Crystal, Case, Theory, Remark, C_Q(¹⁷O) [MHz]
low-density amorphous InGaZnO4 (5.24 g/cm³), "O atom (bonded to 3 In and 1 Zn at 2.01 to 2.29 Å), defect-free quenched configuration #1", LAK on r²SCAN geometries, such values missed their lab check; a learned potential made the glass, 1.91